Lu2 Ni1 O5 [C2/m]; r²SCAN+U; formation energy: -2.72 eV atom⁻¹
Si1 Ti2 Zr1 [Cmcm]; DFT (r2SCAN); formation energy: -0.61 eV atom⁻¹
Ca2 In2 N4 Sr1 [Pnnm]; DFT (r2SCAN); formation energy: -0.59 eV atom⁻¹
Au2 In1 Si3 Sn2 [P-3m1]; DFT (r2SCAN); formation energy: -0.02 eV atom⁻¹
Ca6As2S3 [C2/m]; r²SCAN+rVV10; formation energy: -1.87 eV atom⁻¹
As6 Ge2 Nb1 Ta1 [P2/m]; r²SCAN+rVV10; formation energy: -0.30 eV atom⁻¹
Ca1 F6 Si1 [R-3]; DFT (r2SCAN); formation energy: -3.77 eV atom⁻¹; vs observed: Ca1 F6 Si1 (tetragonal): formation enthalpy -2824 kJ/mol (298.15 K)
Au1 Cu1 Se1 [Pnma]; DFT (r2SCAN); formation energy: -0.14 eV atom⁻¹
Br5 P1 [F-43m]; DFT (r2SCAN); formation energy: -0.34 eV atom⁻¹; vs observed: Br5 P1 (Pbcm): formation enthalpy -269.9 kJ/mol (298.15 K)
Mn4CuGa [P4/mmm]; DFT (r2SCAN); formation energy: -0.14 eV atom⁻¹
Co1 Mn3 [Immm]; DFT (r2SCAN); formation energy: -0.12 eV atom⁻¹
Nb2 O6 Sn5 [P-1], spin-restricted; r²SCAN+rVV10; formation energy: -1.70 eV atom⁻¹
Ge1 Hf1 O6 Sn1 [P4_2nm], spin-restricted; r²SCAN+U+rVV10; formation energy: -2.54 eV atom⁻¹
B6 Be13 C2 Si3 [P-4m2]; DFT (r2SCAN); formation energy: -0.07 eV atom⁻¹
Cu2 O6 Os1 Ta1 [R-3]; r²SCAN+U; formation energy: -1.64 eV atom⁻¹
Bi1 Co1 Mn2 O6 [P2_1/m]; r²SCAN+U+rVV10; formation energy: -1.67 eV atom⁻¹
Nb1 Pt3 Si1 [Cmcm]; DFT (r2SCAN); formation energy: -0.60 eV atom⁻¹
K3BiTe3 [P213]; r²SCAN+rVV10; formation energy: -0.95 eV atom⁻¹
Ag2 S3 Sn1 Zn1 [C2]; r²SCAN+rVV10; formation energy: -0.45 eV atom⁻¹
B2 C2 Mg1 [Pnnm]; DFT (r2SCAN); formation energy: -0.22 eV atom⁻¹
Ag3 Mg3 Sc4 [P2_1/m]; DFT (r2SCAN); formation energy: -0.19 eV atom⁻¹
Be1 Cu3 O4 [P4_2/mmc]; r²SCAN+U; formation energy: -1.35 eV atom⁻¹
Ca2 Ge1 P4 Pt1 [P2/m]; DFT (r2SCAN); formation energy: -0.61 eV atom⁻¹
Ag3 Bi2 Sn5 [Pm]; r²SCAN+rVV10; formation energy: 0.03 eV atom⁻¹